DFT results

r²SCAN predicts that Ge at the Σ11 (113)[1-10] symmetric tilt grain boundary in fcc Rh (one solute atom per 0.84 nm²) (remark: not checked against measurements) has a free-surface segregation energy from a substitutional site in bulk Rh (negative if bound) (solute at its most stable site on either fracture surface) of -1.38 eV.

r²SCAN gives Al solute atom at a CSL interface of Rh(111) and Ti(0001) (1 solute per 1.00 nm², 16:13 surface unit cell match, twist angle 13.9°, Ti strain 1.6% and 1.6%) (remark: not checked against measurements; an idealized interface, with no sites tried inside the Ti; the conductor would break within itself first) a free-surface segregation energy from a substitutional site in bulk Rh (negative if bound) (solute on the Rh fracture surface) of -0.30 eV.